First-principles data

When CsNdS4 (P4/nbm) is calculated with r2SCAN+rVV10, the hole mass (in the ab plane) is 0.34 m_e.
When C18H32Cl2N2O4 (P-1, #2) is calculated with r2SCAN+rVV10, the energy above hull is 180 meV/atom, the cohesive energy is 4.36 eV/atom and the density is 1.39 g/cm³.
When Zr2AgZn16 (R3m) is calculated with r2SCAN, the volume is 14.8 Å³ per atom.
When Ti4ZnC3 (P6_3/mmc, #194) is calculated with r2SCAN, the permittivity at 633 nm (ε1) is 7.4 and the permittivity at 633 nm (ε2) is 13.
When CaZnO2 (Pna2_1, #33) is calculated with r2SCAN, the elastic constant (C11) is 145 GPa, the elastic constant (C12) is 116 GPa, the elastic constant (C13) is 85.3 GPa, the elastic constant (C22) is 148 GPa, the elastic constant (C23) is 98.3 GPa and the elastic constant (C33) is 79.0 GPa.
We ran r2SCAN+U on Co2Mn3Fe(PO4)6 (P1, #1) and found that its mean Bader charge (Co) is 1.52 e, its mean Bader charge (Mn) is 2.09 e, its mean Bader charge (Fe) is 2.07 e, its mean Bader charge (P) is 3.90 e and its mean Bader charge (O) is -1.45 e.
We ran r2SCAN shifted to the HSE06 gap + spin-orbit coupling on PbY2O4 (Fd-3m, #227) and found that its refractive index at long wavelengths is 2.10, its electronic permittivity is 4.40, its refractive index at 589 nm is 2.18, its Abbe number is 16, its onset of direct absorption at 1 per μm is 3.71 eV and its theoretical onset above band gap is 0.18 eV.
When Fe5Co (P-1, #2) is calculated with r2SCAN, the electrons per atom (filled shells, Fe 3d) is 6.8, the band centre from the Fermi level (filled shells, Fe 3d) is -2.36 eV, the electrons per atom (filled shells, Co 3d) is 7.7 and the band centre from the Fermi level (filled shells, Co 3d) is -2.67 eV.
When Ba4Pt3Ag (Pmm2) is calculated with r2SCAN, the elastic constant (C44) is 17.7 GPa, the elastic constant (C55) is 14.6 GPa and the elastic constant (C66) is 21.8 GPa.
We ran r2SCAN+rVV10 on K2IrBr6 (Fm-3m, #225) and found that its shear modulus is 6.8 GPa, its Young's modulus is 18.5 GPa, its Poisson ratio is 0.35, its density is 4.74 g/cm³, its hydrostatic bulk modulus is 21.1 GPa and its universal anisotropy index is 4.4.
We ran r2SCAN on EuAl4 (I4/mmm) and found that its interband ε2 (3 eV) is 25 and its interband ε2 (5 eV) is 4.7.
When CaPt4Sb2 (P4_2/mnm, #136) is calculated with r2SCAN, the unscreened plasma energy of free electrons is 3.53 eV, the least unscreened plasma energy over polarisations is 3.34 eV, the lowest plasmon is 14.22 eV, the plasmonic quality −ε1/ε2 at 633 nm is 0.07, the sunlight absorbed by an opaque piece is 42 % and the daylight through a 10 nm film is 30 %.
When CaAlSi2 (P-3m1, #164) is calculated with r2SCAN, the quadrupole coupling size (Al) is 2.93 MHz and the highest NQR line (Al) is 0.880 MHz.
We ran r2SCAN+rVV10 shifted to the HSE06 gap on ZnInAlTe4 (I-4, #82) and found that its refractive index at 589 nm (across c) is 3.23 and its refractive index at 589 nm (along c) is 3.29.
We ran r2SCAN shifted to the HSE06 gap on RaZn2P2 (I4/mmm, #139) and found that its refractive index at 589 nm (across c) is 3.40 and its refractive index at 589 nm (along c) is 3.47.
When BaRhGa (P4/nmm, #129) is calculated with r2SCAN+rVV10, the field gradient Vzz (Ga) is -1.44 ×10²¹ V/m², the field gradient's asymmetry (Ga) is 0.00, the quadrupole coupling size (Ga) is 5.95 MHz and the highest NQR line (Ga) is 2.97 MHz.
We ran r2SCAN on Sr2ScRh4Sb3 (P-4m2) and found that its volume is 21.7 Å³ per atom.
When LaRuPd2Al4 (R-3m, #166) is calculated with r2SCAN, the wavelength (dip in reflectance) is 670 nm and the reflectance (dip in reflectance) is 48 %.
We ran r2SCAN on Rb2KTl3F6 (C2/m) and found that its electrons per atom (filled shells, Rb 4p) is 5.9, its band centre from the valence band top (filled shells, Rb 4p) is -8.67 eV, its electrons per atom (filled shells, K 3p) is 6.0, its band centre from the valence band top (filled shells, K 3p) is -11.21 eV, its electrons per atom (filled shells, Tl 6s) is 1.8 and its band centre from the valence band top (filled shells, Tl 6s) is -2.55 eV.
We ran r2SCAN on Nb5Ga2Ge (I4/mcm) and found that its unscreened plasma energy of free electrons is 2.96 eV, its least unscreened plasma energy over polarisations is 2.32 eV, its lowest plasmon is 19.78 eV, its sunlight absorbed by an opaque piece is 43 %, its daylight through a 10 nm film is 18 % and its width of hyperbolic range is 0.00 eV.
We ran r2SCAN on Ca3Pd7P2 (Cmmm, #65) and found that its resistivity times mean free path along worst axis is 19.3 ×10⁻¹⁶ Ω m².
When CaYbAgSi3 (Fmmm, #69) is calculated with r2SCAN, the interband ε2 (3 eV) is 14 and the interband ε2 (5 eV) is 7.9.
We ran r2SCAN on Sc2ZrGa2 (P4/mbm, #127) and found that its electrons per atom (filled shells, Ga 4p) is 2.6 and its band centre from the Fermi level (filled shells, Ga 4p) is -2.12 eV.
We ran r2SCAN+U+rVV10 shifted to the HSE06 gap on TlMnFe2Br8 (Cm) and found that its refractive index at long wavelengths is 2.03, its electronic permittivity is 4.12, its refractive index at 589 nm is 2.13, its birefringence at long wavelengths is 0.068, its birefringence at 589 nm is 0.063 and its onset of direct absorption at 1 per μm is 1.89 eV.